First-principles data

crystal  symmetry  case  functional  remark  result
rhombohedral Nb3V8Ru  No. 160  -  DFT (PBEsol)  -  C33 301.4 GPa; C44 71.64 GPa; VRH Poisson's ratio 0.345
orthorhombic La2WN4 (010) surface  No. 70  13.3 Å thick film  BEEF-vdW  -  VBM depth below vacuum 4.50 eV
Zr4NS  I41md  (100) surface, 7.9 Å film  DFT-LDA  -  density of states within about 0.2 eV of the Fermi energy 0.973 states/eV per atom
rhombohedral MgZnSeTe  No. 160  -  HISS  -  calculated largest Eg near the Fermi energy 2.870 eV; calculated electronic gap between occupied and empty levels 2.870 eV
RuPt3  P4/mmm  (110) surface, 7.7 Å film  DFT (PBEsol)  -  workfunction 5.56 eV
trigonal GaAl3As3Sb  No. 156  -  TPSS  doubtful: it includes the strain energy of another functional's geometry  formation energy from the elements -0.32 eV/atom
orthorhombic ordered Sn0.0625Si0.4375Ge0.5  No. 25  neutral Si-site vacancy (site 1 of 5), supercell of 32 atoms  mBJ  doubtful  total spin magnetic moment of the cell 0.222 μB; max. atomic spin moment ms 0.048 μB
rhombohedral HfNb3WC5  No. 160  neutral C-site vacancy (site 4 of 5), 40-site supercell, all Δμ = 0 relative to the elemental phases  OFR2  doubtful: it includes the strain energy of another functional's geometry  formation energy E_f -0.12 eV
CaY6Se8  Fm-3m  neutral B interstitial, 60-atom cell, from the pure elements  HSE06 hybrid DFT  doubtful: it includes the strain energy of another functional's geometry  formation energy E_f 2.13 eV
rhombohedral Ti3Hf2C2N3  No. 166  Sn-on-Hf substitution, 1 out of 8  DFT (PBEsol)  -  density of states within about 0.4 eV of the Fermi energy 0.330 states/eV per atom
Sc4Au2AgGa  R-3m  -  PET-OMat-S (machine-learned potential)  -  B0 90 GPa
orthorhombic RbBeF3 (001) surface  No. 19  12.5 Å thick film  HSE06 hybrid DFT  -  VBM depth below vacuum 8.81 eV
orthorhombic Sr3SiO (100) surface  No. 62  7.1 Å thick film  HSE06 hybrid DFT  -  EA 1.60 eV
trigonal Ti2CoNi2Si4  No. 164  neutral Co antisite on the Ti site, supercell of 36 atoms  r2SCAN meta-GGA  -  average nearest-neighbor outward relaxation at the defect site -0.050 Å; largest displacement of a host atom 0.091 Å
rhombohedral Rh3In2S2  No. 166  -  r2SCAN meta-GGA  -  density of states within about 0.4 eV of the Fermi energy 0.410 states/eV per atom; shear modulus (VRH average) 55.54 GPa; E_VRH 142.8 GPa; C11 208.8 GPa; C12 78.05 GPa; C13 65.81 GPa
trigonal Co2AlSi2  No. 164  Mg-on-Si substitution, 8.33% Mg doping  N12  -  density of states within about 0.4 eV of the Fermi energy 0.438 states/eV per atom